Computed values

Within r2SCAN, the SrGe4O9(10-11) surface (P321, #150) (remark: may be polar) is found to have a surface energy per unit area of 1.2 J/m².
the CuGeAsTe(101) surface (Pmn21, #31) was studied in r2SCAN, where its surface energy per unit area equals 0.5 J/m².
Within r2SCAN, the Sc2BaS4(100) surface (Pnma, #62) is found to have a surface energy per unit area of 0.6 J/m².
the AlYC(101) surface (Cmcm, #63) was studied in r2SCAN, where its surface energy per unit area equals 1.0 J/m².
Within r2SCAN+rVV10, the (1-22) surface of CsBa3Ga5Se10Cl2 (P1) (remark: perhaps lowered by a distortion) is found to have a surface energy per unit area of 0.5 J/m².
Within r2SCAN+rVV10, the (210) surface of CdIn2GeN4 (Pmn21) is found to have a surface energy per unit area of 1.7 J/m².
Within r2SCAN, the ordered Cd0.5Zn0.5GeAs2(100) surface (I-4, #82) is found to have a surface energy per unit area of 0.7 J/m².
the Zn9AgMn2(110) surface (P4/mmm, #123) was studied in r2SCAN, where its surface energy per unit area equals 1.2 J/m².
Within r2SCAN, the Ni3Fe4(-211) surface (P-1, #2) is found to have a surface energy per unit area of 2.3 J/m².
the half-Heusler PbNiZr(331) surface (without spin polarization) was studied in r2SCAN+rVV10 (remark: may be polar), where its surface energy per unit area equals 2.1 J/m².
the SnZnSb2(100) surface (I-42d, #122) was studied in r2SCAN, where its surface energy per unit area equals 0.6 J/m².
the Zr3S(411) surface (P42/n, #86) was studied in r2SCAN, where its surface energy per unit area equals 1.6 J/m².